DFT results

InGaZnO$_{4}$ (amorphous, quench rate = 270 K/ps), O atom (bonded to 2 In and 2 Ga; 3.30 Å from the defect) at an O vacancy (charge +2; the missing O was bonded to 2 In and 1 Zn; nearest metals Zn at 2.0 Å, In at 2.0 Å, In at 2.6 Å, Ga at 3.1 Å and Ga at 3.2 Å) | r2SCAN (remark: such values missed their lab check; a learned potential made the glass) | ¹⁷O quadrupolar coupling constant C_Q 3.56 MHz | electric-field-gradient (EFG) asymmetry η 0.41
non-crystalline In–Ga–Zn oxide with [In]:[Ga]:[Zn] = 1:3:2, O atom (bonded to 2 In and 2 Ga; to 1 In and 2 Ga without the defect; 3.92 Å from the defect) at an O vacancy holding one H (charge +1; as H on metal; the missing O was bonded to 3 Ga; nearest metals Ga at 1.7 Å, Ga at 2.0 Å, Ga at 2.2 Å, Ga at 3.5 Å and Ga at 3.5 Å) | HSE06 on r2SCAN geometries (remark: such values missed their lab check; a learned potential made the glass) | ¹⁷O quadrupolar coupling constant C_Q 2.28 MHz
amorphous In-Ga-Zn oxide (In:Ga:Zn = 1:2:1), O atom (bonded to 1 In and 3 Zn; 2.46 Å from the defect) at an O vacancy holding two H (charge +2; as one H on metal and a hydroxyl; the missing O was bonded to 1 In, 2 Ga and 1 Zn; nearest metals Ga at 1.7 Å, Ga at 2.2 Å, In at 2.4 Å, Zn at 2.5 Å and Zn at 3.6 Å) | HSE06 on r2SCAN geometries (remark: such values missed their lab check; a learned potential made the glass) | ¹⁷O quadrupolar coupling constant C_Q 1.51 MHz
amorphous In-Ga-Zn oxide (In:Ga:Zn = 2:1:1), O atom (bonded to 1 In and 2 Ga; 2.84 Å from the defect) at an O vacancy (charge 0; the missing O was bonded to 1 In, 1 Ga and 1 Zn; nearest metals Ga at 1.5 Å, In at 1.7 Å, Zn at 2.0 Å, Ga at 3.1 Å and Zn at 3.5 Å) | HSE06 on r2SCAN geometries (remark: such values missed their lab check; a learned potential made the glass) | ¹⁷O quadrupolar coupling constant C_Q 5.76 MHz
non-crystalline In–Ga–Zn oxide with [In]:[Ga]:[Zn] = 4:2:3, O atom (bonded to 1 In and 2 Ga; 3.12 Å from the defect) at interstitial H (charge -1; as H on metal; nearest metals Zn at 1.7 Å, In at 2.0 Å, Zn at 2.4 Å, Ga at 3.2 Å and In at 3.2 Å) | r2SCAN (remark: such values missed their lab check; a learned potential made the glass; usually not the lowest form at this charge) | ¹⁷O quadrupolar coupling constant C_Q 5.21 MHz | electric-field-gradient (EFG) asymmetry η 0.30
non-crystalline In–Ga–Zn oxide with [In]:[Ga]:[Zn] = 5:1:6, O atom (bonded to 1 In and 3 Zn at 2.00 to 2.10 Å), defect-free, quenched sample 1 | r2SCAN with semicore states (remark: such values missed their lab check; a learned potential made the glass) | ¹⁷O quadrupolar coupling constant C_Q 2.72 MHz